With BLYP+D3, we obtain for LuH2O2Cl [Pnma] a calculated widest band gap in the vicinity of the Fermi level of 4.691 eV and a calculated gap between the highest occupied and lowest unoccupied levels of 4.691 eV. Calculations on Y at the La position in FeLa2LiO6 [R-3, no. 148] (1 in 8) with evGW0@r²SCAN (remark: not the ground state) yield a calculated widest band gap in the vicinity of the Fermi level of 3.053 eV and a calculated gap between the highest occupied and lowest unoccupied levels of 3.053 eV.